| formula | symmetry | system | theory | remark | result |
|---|---|---|---|---|---|
| Cu₂GeSe₂Te | Imm2 | - | mBEEF | doubtful: it includes the strain energy of another functional's geometry | formation enthalpy -0.21 eV atom⁻¹ |
| MgLaAu₂Zn₂ | P3̄m1 | (101̄0) surface, 11.6 Å thick | AM05 | doubtful: it includes the strain energy of another functional's geometry | surface energy 1.51 J m⁻² |
| Ni₈N | Fm3̄m | (111) surface, 8.2 Å thick | MACE-MPA-0 (machine-learned potential) | - | surface energy 2.44 J m⁻² |
| BaPtBiO6 | P312 | neutral O interstitial, 27-atom cell | r2SCAN+D3(BJ)-ATM | - | electronic density of states near the Fermi level (within about 0.4 eV) 0.572 states/eV per atom |
| CaFeCoC₂ | I4̄m2 | - | MS1 | doubtful: it includes the strain energy of another functional's geometry | formation enthalpy 0.04 eV atom⁻¹ |
| Y2PdSe | R-3m | Te substituting for Se, 1 in 7 | vdW-DF-cx | doubtful: it includes the strain energy of another functional's geometry | energy of substitution 0.92 eV |
| Ta5Mo3 | P4/mmm | neutral Mo vacancy (site 1 of 2), 32-atom cell | r2SCAN | - | electronic density of states near the Fermi level (within about 0.4 eV) 0.842 states/eV per atom |
| ScTiIr | P6̄2m | - | PBEsol | - | formation enthalpy -0.71 eV atom⁻¹ |